DFT results

a near-interface Si dangling bond with three N back-bonds at Si₃N₄ on both polar faces of GaN (5.1 Å into the amorphous Si3N4 from interface 2, the N face, (000-1), of GaN against Si3N4, total charge 0, reaction: Si-H → bare Si + H on a nearby anion) was studied in HISS (remark: one path at one site in one model; not checked against measurements), where its energy of reaction (final minus initial state) equals 1.59 eV.
A free-standing 1.23 nm thick (111) film of CoSi2 [Fm-3m] (12 atomic layers, both faces Si-terminated and cut 0.77 Å above the next Co layer, with 8.2 H atoms/nm² adsorbed in an ordered layer on the top face, 300 K, current along [1-21]) was studied in r2SCAN meta-GGA (remark: not checked against measurements), where its width-normalized ballistic conductance equals 11.3 G₀/nm, its Sharvin conductance per unit cross section GSh/A equals 0.714 ×10¹⁵ S/m², its ballistic G/A as a fraction of the bulk value equals 0.879, its CRTA conductivity divided by the bulk value at identical τ equals 0.685 and its ballistic conductance relative to the clean film along the same crystal direction equals 0.839.
Within HSE06 on r2SCAN geometries, an O atom (bonded to 1 Ga and 2 Zn at 1.85 to 2.07 Å) in melt-quenched amorphous InGaZnO₄ (quench rate 3 K/ps) (no defects, quench #5) (remark: such values missed their lab check; a learned potential made the glass) is found to have a ¹⁷O C_Q of 4.86 MHz.
Within B3LYP-D4/C-PCM, the seventh transition state in the aqueous cleavage of the Si-N bond of Si(NH2)3-NHSi(OH)3 (a cluster model of silicon nitride) by water (helped by H3PO4) (3 further explicit waters, etchant at 1 mol/L, associative path; at this point: H transfer) is found to have a length of the Si–N bond to the leaving group of 1.724 Å and an absolute value of the imaginary frequency of 672 cm⁻¹.
Within binary-encounter-Bethe (BEB) theory on Hartree-Fock orbitals with an ωB97M-V threshold, gaseous SrS (name: strontium monosulfide) (remark: not checked against measurements) is found to have a Maxwellian EII rate coefficient at kT_e = 2 eV of 5.5e-15 m³/s, a Maxwellian EII rate coefficient at kT_e = 3 eV of 2.1e-14 m³/s, a Maxwellian EII rate coefficient at kT_e = 5 eV of 7e-14 m³/s and a Maxwellian EII rate coefficient at kT_e = 10 eV of 1.9e-13 m³/s.
Within r2SCAN+rVV10, adsorbed W(CO)₆ on a dried amorphous SiO₂ surface having strained, exposed Si atoms and 1.4 free OH groups per nm² (adsorbed without dissociation, 0.69/nm²) (remark: this method missed its lab check; one small patch, and a learned potential made the glass; the surface is metastable, as it has a lower form) is found to have a ΔE_ads (negative means binding) of -0.68 eV.
Within GGA-PBEsol, the Σ79 (10 7 3)[-111] symmetric tilt grain boundary in bcc W (remark: not checked against measurements) is found to have a separation work of 5.03 J/m^2.
the gas-phase dissociative ionization e⁻ + AsH2(NEt2) → AsH(NEt2) + H⁺ + 2 e⁻ was studied in ωB97M-V//ωB97X-D3(BJ) (remark: not checked against measurements), where its reaction threshold energy from thermochemistry at 0 K equals 16.25 eV.
the process H₂O + GeH(GeH₃)₂(SiH₃) → GeH₄ + GeH(OH)(GeH₃)(SiH₃) in the aqueous phase (solutes in molecular (undissociated) form, 1 M in pure water, implicit solvation only) was studied in ωB97M-V/SMD//B3LYP-D4 (remark: checked against only a few measurements), where its reaction Gibbs energy ΔrG at 25 °C equals 17.9 kJ mol⁻¹ and its ΔE_rxn (electronic) equals 37.8 kJ mol⁻¹.
Within scalar-relativistic r2SCAN, a two-atom system of uncharged Sc and Re in free space (lowest-energy spin-unrestricted solution found) (remark: spin-contaminated, so the true ground state's may differ) is found to have a net number of unpaired spins at a separation of 2 Å of 2.
Within r2SCAN on PBEsol geometries, Ta on Ru's site at the prismatic ⟨a⟩ edge dislocation in Ru [P63/mmc] (Burgers vector 1/3⟨11-20⟩, line along [0001], glide plane (1-100), one defect per 8.5 Å of line) (remark: this method missed its lab check in other metals) is found to have a segregation energy to the dislocation, sign chosen so that positive means attraction of 1.12 eV.
Within rev-vdW-DF2, the reaction Co(iPr-amd)* → Co(CH3CH(CH2)NC(CH3)NCH(CH3)CH3)* + H* on Co/Si-terminated CoSi(100) (iPr-amd: N,N'-diisopropylacetamidinate) (remark: this method missed its lab check) is found to have an ETS − EIS, with the adsorbed reactant as initial state of 1.00 eV.